Calculated properties

According to r2SCAN, an interface-adjacent O vacancy in the Al₂O₃/4H-SiC(0001) heterostructure (5.9 Å into the amorphous Al2O3 from interface 1, the Si face, (0001), of 4H-SiC against Al2O3, at a site bonded to 3 Al) (remark: one site in one model; includes a wider rearrangement of the stack; not converged with the cell's size; a lower structure may be missing; the same calculation in HSE06 missed its lab check) has a position of the +2/0 charge transition level relative to the valence-band maximum of 4H-SiC of 1.37 eV.

According to B3LYP-D4/C-PCM, the first transition state in the aqueous oxidation of the Ga-As bond of Ga(OH)2(H2O)-AsH2 (a cluster model of GaAs) by H2O2 (2 further explicit waters, etchant at 1 mol/L, multistep oxidation; at this point: As-O forms, O-O breaks and 2 H transfers) has a Ga–As(leaving group) distance of 2.422 Å and an unsigned wavenumber of the imaginary mode of 556 cm⁻¹.

At the ωB97M(2)//PBE0-D3(BJ) level, the gas-phase reaction BCl(NH2)2 → BCl(NH2) + NH2 (remark: not checked against measurements) shows a reaction enthalpy for bond cleavage at 298 K of 543.5 kJ/mol.

At the rev-vdW-DF2 level, Si₃H₈_ads + F_ads → SiH₃SiH₂SiH₂_ads + HF_ads over IrSi(011) with Si termination (cell axes b < a < c) shows a length of the breaking Si-H bond in the transition state of 1.92 Å, a H···F distance in the TS geometry (bond making) of 1.25 Å, a magnitude of the TS imaginary frequency with the slab atoms held fixed of 1213 cm⁻¹, a net atomic Bader charges summed over the adsorbate in the transition state of -0.47 e and a zero-point energy correction to the forward activation energy of -0.10 eV.

At the r2SCAN level, Si₃Ge:P (host space group P-4m2, [P] = 2.5×10²⁰ cm⁻³, 2.08% of Ge sites) (ordered alloy, periodic array of neutral dopants, at the undoped r2SCAN lattice, no spin-orbit coupling) (remark: the same calculation in HSE06 missed its lab check; the sampled k-points may miss some valleys) shows an optical effective mass m*_opt of the dopant-free host with as many extra electrons and a uniform neutralizing background of 0.436 m_0 and an unscreened plasma energy ħω_p of the undoped host at the same electron density in jellium of 0.892 eV.

At the binary-encounter-Bethe (BEB) theory on Hartree-Fock orbitals with an ωB97M-V threshold level, gaseous SiF2(NEt2) (name: (diethylamido)difluorosilicon) (remark: not checked against measurements) shows a total electron ionization cross section at 50 eV of 14.6 Å², a total electron ionization cross section at 70 eV of 16.1 Å², a total electron ionization cross section at 100 eV of 16.1 Å², a total electron ionization cross section at 200 eV of 13.4 Å², a total electron ionization cross section at 500 eV of 8.11 Å² and a total electron ionization cross section at 1000 eV of 4.99 Å².

At the a collision-limit estimate on PBE0-D3(BJ) with Lindemann falloff level, the gas-phase reaction H2 → 2 H (remark: not checked against measurements) shows a log k upper limit (base 10, k in s⁻¹) at 300 °C and 100 Pa N₂ of -30.1.

According to PBE0-D3(BJ)//ωB97X-D3(BJ), the vapor-phase conversion of GeCl₄ and SiH₂Cl₂ into GeHCl₃ and SiHCl₃ by exchange of ligands (remark: not checked against measurements) has a ΔH of reaction at 298 K of -35.0 kJ/mol.

At the PBEsol level, a 4-atom Rh nucleus on low-cristobalite SiO₂(101) covered with 4.9 Si-CH₃ moieties per nm² (lowest form found, unreacted with the surface) (remark: the same calculation in r2SCAN+rVV10 missed its lab check; rests on an intact structure that is metastable against reacting with the surface) shows a formation energy per atom with respect to bulk metal of 3.02 eV, a cohesive energy per atom of the adsorbed cluster, including its bonding to the surface, vs. free atoms (positive = bound) of 3.65 eV and a splitting energy into 2-atom + 2-atom adsorbed clusters of 3.64 eV.

At the ωB97M-V//ωB97X-D3(BJ) level, the electron-induced heterolytic cleavage HfOI → HfI⁺ + O⁻ in the gas phase (remark: not checked against measurements; spin-contaminated) shows a thermochemical onset at 0 K of 12.84 eV.

According to B2GP-PLYP-D3(BJ)//ωB97X-D3(BJ), the gas-phase dissociation LaCp2 → LaCp + Cp (remark: not checked against measurements; a ground state's spin is unsure) has a BDE(0 K) of 4.43 eV.

According to rev-vdW-DF2, Re on Hf's site in free-standing monolayer 1T-HfSe2 has a favored charge state with the Fermi energy at the gap centre of 0.00 e.

According to transition-state theory with Eckart tunneling on r²SCAN-D4//ωB97X-D3(BJ), the gas-phase abstraction SiHCl3 + SiCl3 → SiHCl2 + SiCl4 has a base-10 logarithm of the limiting high-pressure rate constant k∞ in cm³ molecule⁻¹ s⁻¹ at 100 °C of -21.7, a base-10 logarithm of the limiting high-pressure rate constant k∞ in cm³ molecule⁻¹ s⁻¹ at 200 °C of -20.0, a base-10 logarithm of the limiting high-pressure rate constant k∞ in cm³ molecule⁻¹ s⁻¹ at 300 °C of -19.0 and a base-10 logarithm of the limiting high-pressure rate constant k∞ in cm³ molecule⁻¹ s⁻¹ at 400 °C of -18.2.

According to ωB97M-V//ωB97X-D3(BJ), the gas-phase dissociation Mn(CO)4⁺ → Mn(CO)3 + CO⁺ (remark: not checked against measurements; the double hybrid and the other functionals disagree; far from the other functionals; a ground state's spin is unsure) has a reaction energy for dissociation at 0 K of 8.79 eV.

According to PBE0-D3(BJ), the gas-phase reaction BH2(OMe) → BH + MeOH (remark: not checked against measurements; the saddle lies below the separated products) has a single-step barrier height in enthalpy at 298 K of 454.5 kJ/mol and a Δ‡S (one step, 298 K, 1 bar) of 12 J/(mol K).

At the r²SCAN+rVV10 on r²SCAN geometries level, the recoil ejection of OH from the surface of amorphous HfO2 with 6.7 OH per nm² (kick along the outward normal to the group OH as a whole, which has 1 O-Hf bond to the surface and whose O lies 0.54 Å below the highest atom, 1.19 nm² cell at 0 K) (remark: not checked against measurements; a learned potential made the glass) shows a ΔE for removal of neutral OH to infinity (all atoms frozen) of 5.99 eV.

At the ωB97M-V/SMD//B3LYP-D4 level, the aqueous cleavage of the Hf-O bond of Hf(OH)3-OHf(OH)3 (a cluster model of HfO2) by HF with H3O⁺ (3 further explicit waters, etchant at 1 mol/L, its parts already together, a path on which the metal first binds the new group) (remark: this method missed its lab check; the metal has fewer neighbors than in many solids, so may react far more easily than its film; the metal may hold too few waters; ωB97M-V's barriers on metals are below measured ones; forms with a further bridge, which can be much lower, were left out) shows a ΔG‡ at 25 °C (maximum rise in G from the reactants or any prior minimum) of 67.5 kJ/mol and a log10 k (Eyring, per bond, k in s⁻¹, 25 °C, 1 M preassociated etchant) of 1.0.

At the r²SCAN+rVV10//rev-vdW-DF2 level, the reaction SiClI2* → SiI2* + Cl* on Si/Ti-terminated C54-TiSi2(131) (axes a < b < c) (remark: not checked against measurements) shows a reaction energy with each species adsorbed separately of -0.43 eV.

At the ωB97M(2) with measured sublimation enthalpies and rev-vdW-DF2's formation energy of the solid level, the reaction 3 Ir(EtCp)(cod)(g) + 5 SiH4(g) → Ir3Si5(s) + 3 cyclo[C(CHCH3)CHCHCHCH](g) + 6 C2H4(g) + 3 C2H2(g) + 5/2 H2(g) + 6 CH4(g) (cod: 1,5-cyclooctadiene) (remark: the same calculation in ωB97M-V missed its lab check) shows a ΔH(298 K) of reaction of 3.60 eV.

According to optB88-vdW//rev-vdW-DF2, the reaction AlH₃* + ScI₃* → AlH₃I* + ScI₂* on the Al/Sc-terminated Al₃Sc(111) surface (remark: the same calculation in rev-vdW-DF2 missed its lab check; the barrier may be too low, as DFT didn't follow the whole path; the top lies below the separated reactants or products) has an activation energy relative to the separately adsorbed reactants of 1.39 eV.

According to HSE06 on r²SCAN geometries, an O atom (bonded to 1 In, 1 Ga and 1 Zn; to 1 In, 2 Ga and 1 Zn without the defect; 2.38 Å from the defect) at an O vacancy (charge +2; the missing O was bonded to 1 In, 1 Ga and 2 Zn; nearest metals Zn at 1.6 Å, In at 2.3 Å, Zn at 2.3 Å, Ga at 2.7 Å and In at 3.4 Å) in amorphous InGaZnO4 (cooled at 270 K/ps) (remark: such values missed their lab check; a learned potential made the glass) has a ¹⁷O quadrupole coupling C_Q (eQV_zz/h) of 5.14 MHz.

At the r2SCAN level, an As-for-Zn substitution (As_Zn) in ZnO (charge +3, atom: O with 1 As at 1.72 Å and 3 Zn at 2.21 to 2.24 Å, 1.7 Å from the defect) shows a ground-state partial charge on oxygen from Bader analysis of -1.20 e and an O Bader charge variation ΔQ with respect to the perfect lattice of 0.07 e.

At the rev-vdW-DF2 level, SiBr(CH₃)₂ on the (110) surface of molybdenum (remark: some starts fell apart, so it may be short-lived) shows a Bader net charge Q_ads of -0.53 e, a change in work function due to adsorption of one adsorbate per 1.12 nm² of -0.18 eV and a largest harmonic frequency of the adsorbed species of 3013 cm⁻¹.

According to r²SCAN molecular dynamics, the recoil ejection of O from the surface of fluorinated monoclinic ZrO2(001), with 7.5 bridging F per nm² (kick along the outward normal to the O atom, which has 2 O-Zr bonds to the surface and lies 0.22 Å below the highest atom, 1.07 nm² cell at 0 K) (remark: not checked against measurements; from the kinematics of one elastic head-on hit from behind, so not a sputtering threshold) has a lowest helium ion kinetic energy that can impart the threshold recoil of 15.7 eV, a lowest neon ion kinetic energy that can impart the threshold recoil of 10.2 eV, a lowest argon ion kinetic energy that can impart the threshold recoil of 12.3 eV, a lowest krypton ion kinetic energy that can impart the threshold recoil of 18.7 eV, a lowest xenon ion kinetic energy that can impart the threshold recoil of 26.0 eV and a min. e-beam energy for threshold recoil of 68.8 keV.